Computed values

Compound; Symmetry; Case; Method; Remark; Result; measured
AlB2-type VB2; P6/mmm; -; PET-OMat-S (machine-learned potential); -; "Hill shear modulus 232.6 GPa; VRH-averaged elastic modulus E 544.4 GPa; elastic constant C11 659.2 GPa; elastic constant C12 117.4 GPa; elastic constant C13 117.2 GPa; elastic constant C33 478.9 GPa"; Young's modulus 510 GPa
Li2FCl; P4/mmm; -; PBE; doubtful: it includes the strain energy of another functional's geometry; formation enthalpy -2.22 eV per atom; -
MgZnSe2; R-3m; -; PBE; doubtful: the cell is unstable against strain in DFT; "elastic constant C11 103.9 GPa; elastic constant C12 55.69 GPa; elastic constant C13 37.00 GPa; elastic constant C33 122.4 GPa; elastic constant C44 12.78 GPa; Hill shear modulus 15.72 GPa"; -
hexagonal GaN; -; (0001) plane strained biaxially by +4.5%, remaining dimensions unchanged; LDA; -; calculated band gap 1.33 eV; unstrained GaN (P63mc): band gap 3.42 eV (direct)